Calculated properties

[HSE06] ordered Mg0.75Zn0.25O (Pmm2) (remark: doubtful: it includes the strain energy of another functional's geometry): formation energy per atom = -2.47 eV atom⁻¹
[MS2] TaCuSn (P63/mmc) (remark: doubtful: it includes the strain energy of another functional's geometry): formation energy per atom = 0.05 eV atom⁻¹
[PBEsol] ZrPtSTeSe2 (Cm) (remark: doubtful: it includes the strain energy of another functional's geometry): formation energy per atom = -0.76 eV atom⁻¹
[r2SCAN] InTiPt6 (P4/mmm): formation energy per atom = -0.73 eV atom⁻¹
[PET-OMat-S+D3(BJ) (machine-learned potential)] Ga2SeS (Cm): formation energy per atom = -0.58 eV atom⁻¹
[r2SCAN] CaLa (P-6m2): formation energy per atom = 0.08 eV atom⁻¹
[HSE06] Tl2Ga2AlAs5 (I-4m2): formation energy per atom = -0.26 eV atom⁻¹
[HSE06] ZnVGe (P4/nmm): formation energy per atom = -0.20 eV atom⁻¹